DFT results

crystal	symmetry	system	theory	result
KVCl₆	F-43m, #216	-	r2SCAN	lattice parameter a 9.696 Å
RbLiCl₂(100)	Cmcm, #63	d_slab = 10.2 Å	PBEsol	ionization energy 6.3 eV